First-principles data

Hf₂Co₄Si₃Ge (Amm2) by LDA -> density of states within about 0.2 eV of the Fermi energy 0.567 states/eV per atom
Au₃Pd₄Cr (I4/mmm), no spin by GGA-PBEsol -> density of states within about 0.4 eV of the Fermi energy 1.166 states/eV per atom, E − E(FM start) 834.0 meV per Cr atom
NbLa₂LiO₆ (R3) by GGA-PBEsol -> calculated Eg (direct) 3.606 eV
SnPt₆Co (P4/mmm) by WC -> density of states within about 0.2 eV of the Fermi energy 1.095 states/eV per atom, spin polarization P close to the Fermi level -34.14 %, largest single-site spin moment (m_max) 2.200 Bohr magnetons
Fe7Ni (Pmmm) by r²SCAN -> net magnetization 2.5 μB per atom
SnPt₄Sc₅ (P4/mmm), +1.6% uniaxial strain along [100] by r²SCAN (remark: doubtful: the k-mesh, or the interpolation on it, may be too coarse) -> c-axis lattice parameter 17.69 angstrom, smallest first-neighbour distance of scandium 2.839 angstrom, average transverse strain -0.824 %
Al₇PAs₆ (R3m) by GGA-PBEsol -> volume 23 Å³ per atom
TiRu3 (Imm2), on the lattice of CrRu3 by mBEEF -> density of states within about 0.2 eV of the Fermi energy 0.855 states/eV per atom, ⟨vF⟩ 4.115 10⁵ m/s